Computed values

DFT-HSE06 run on MgCdZnSe₃ in P3m1, P substituting for Se (P_Se) (next to 1 Cd and 3 Mg), substituted fraction x = 1/12 (remark: doubtful) finished: net spin moment of the cell = 1 μB
DFT-PBEsol run on Y₂HfGa₂ (100) surface in P4/mbm, 14.5 Å slab finished: density of states within about 0.2 eV of the Fermi level = 1.104 states/eV per atom
DFT-HSE06 run on In₂Ga₅Sb₇ in R3m finished: theoretical widest gap near the Fermi level = 0.254 eV, theoretical gap between filled and empty levels = 0.254 eV
PET-OMat-S (machine-learned potential) run on indium(II) telluride (InTe) in I4/mcm, Y substituting for In (Y_In) (4-fold site), substituted fraction x = 1/16 finished: substitution energy = -2.02 eV
SOGGA run on GaGeSb in R3̄m, neutral Ga on the Sb site (Ga_Sb), 24 atoms per supercell, pure elements as reference (remark: doubtful: it includes the strain energy of another functional's geometry) finished: defect formation energy = 0.82 eV
HSE12 run on Sn₆GeSi₅ in Pm, neutral vacancy on the Sn sublattice (V_Sn) (site 2 of 6), supercell of 24 atoms finished: density of states within about 0.4 eV of the Fermi level = 0.142 states/eV per atom
r²SCAN+SOC run on Sc₄Zr in C2/m finished: density of states within about 0.4 eV of the Fermi level = 1.479 states/eV per atom
DFT-HSE06 run on Mg₂AgInS₄ (010) surface in Cm, 6.1 Å slab finished: electron affinity = 3.90 eV
DFT-HSE06 run on AuAg₆Zn₂ in C2/m finished: theoretical band gap = 0.00 eV
DD-r²SCANH run on CrAsTe in P2₁3, neutral As on the Cr site (As_Cr), supercell of 24 atoms finished: theoretical gap between filled and empty levels = 0.196 eV, net spin moment of the cell = 21 μB, largest spin moment on one atom = 3.262 μB
DFT-PBEsol run on ZrSnS₂Te₂, P substituting for S (P_S) (next to 2 Sn and 1 Zr) in a sheet, substituted fraction x = 1/12 finished: substitution energy = 1.66 eV
HSE12s run on Ba₂AgHg₃Ga₆ in P6̄m2 finished: density of states within about 0.4 eV of the Fermi level = 0.322 states/eV per atom
DFT-PBEsol run on LaCoH₆ in R3̄m, Zr substituting for La (Zr_La), substituted fraction x = 1/4 finished: lattice constant a = 4.378 Å, lattice constant c = 10.86 Å, mean distance from the doped site to its 12 nearest neighbours = 2.272 Å, change in volume per atom = -6.431 %
rev-vdW-DF2 run on Mg₂HfSnO₆ in R3, neutral Hf on the Sn site (Hf_Sn), 40 atoms per supercell, pure elements as reference (remark: doubtful: it includes the strain energy of another functional's geometry) finished: defect formation energy = -5.60 eV
DFT-r2SCAN run on Sr2AgZn in Amm2 finished: volume = 31.7 Å³ per atom
r²SCAN+SOC run on B2 cobalt monosilicide, Zn substituting for Co (Zn_Co), x_Zn = 12.5% finished: density of states within about 0.4 eV of the Fermi level = 0.504 states/eV per atom, net spin moment of the cell = 4.139 μB, largest spin moment on one atom = 0.764 μB, largest orbital moment on one atom, in size = 0.016 μB
DFT-HSE06 run on HfCu₄Al in F4̄3m, Ni substituting for Cu (Ni_Cu), substituted fraction x = 1/16 finished: density of states within about 0.4 eV of the Fermi level = 0.322 states/eV per atom
PET-MAD-S 1.6 (machine-learned potential) run on Na₃Ba₃AsSb₂ in P6̄2m finished: bulk modulus = 28 GPa
DFT-PBEsol run on TaMn₄Rh in F4̄3m (remark: doubtful: the average over energy may be far from the value at the Fermi level itself, and can even change the other way) finished: density of states within about 0.4 eV of the Fermi level = 1.304 states/eV per atom
MS-B86bl run on VGa2Al8 in P-1, (001) surface, 20.8 Å film finished: work function = 4.20 eV
DFT (LDA) run on TiCu₈ in I4/mmm finished: density of states within about 0.2 eV of the Fermi level = 0.728 states/eV per atom
DFT-PBEsol run on Nb₆Cr₇ (101̄1) surface in R3̄m, 12.5 Å slab finished: surface energy = 3.15 J/m²
DFT-r2SCAN run on cubic potassium germanium fluoride (111) surface, 14.2 Å slab finished: electron affinity = 1.18 eV
r²SCAN+rVV10 run on CSi₃ in Pmmn finished: density of states within about 0.4 eV of the Fermi level = 0.072 states/eV per atom